First-principles data

Compound & System & Functional & Remark & Maximum oxygen offset with respect to its site in the ideal structure [angstrom] \\
\hline
rock-salt MgO co-substituted on the Mg site by 2 Zr and 4 Li in 16 formula units & lowest-energy arrangement identified, zero stress, space group C2/m & r2SCAN+rVV10 & not checked against measurements & 0.10 \\
perovskite BaZrO3 with 2 Sc for Zr and 1 O vacancy in 8 formula units & lowest arrangement found, stress-free, space group P4/mmm & r2SCAN+rVV10 & not checked against measurements; its symmetry isn't settled & 0.15 \\